First-principles data

When monoclinic C19H17BrO2 (P21, #4) is calculated with r2SCAN+rVV10, the electron effective mass along b is 2.0 m0, the effective mass of electrons at an angle of 3° to the crystallographic c axis is 14 m0 and the electron effective mass at 3° from the normal to the bc plane is 22 m0.